Calculated properties

## Cr3 Gd2 O12 in Fddd, orthorhombic
HSE results
computed energy band gap: 3.4 eV

## Ni$_3$Se$_4$ (trinickel tetraselenide) in Fd-3m, cubic
r²SCAN results
ΔH$_f$: -0.4 eV atom⁻¹

## Ba1 Ru1 Sn1 in P4/nmm, tetragonal
r²SCAN+rVV10 results
compression modulus: 43 GPa

## Ir2 W1 in Cmcm, orthorhombic
r²SCAN results
compression modulus: 371 GPa

## Al4 Fe1 Mn3 in P4/mmm, tetragonal
r²SCAN results
lowest formation energy of an A$_B$ + B$_A$ antisite defect pair: -0.24 eV

## Ni1 Pt6 Sc1 in Fm-3m, cubic
r²SCAN results
ΔH$_f$: -0.5 eV atom⁻¹

## Ag12 Mo4 O17 in P2/m, monoclinic
r²SCAN results
shear modulus μ: 13 GPa
tensile modulus: 38 GPa

## Ca4La4IrPd31Al8 in Pmmm, interstitial B
r²SCAN results
binding energy for single-B insertion: 3.16 eV
effective volume of one added boron atom: 6.0 Å^3
change in the cell's net magnetic moment due to a single boron interstitial: 1.27 μ_B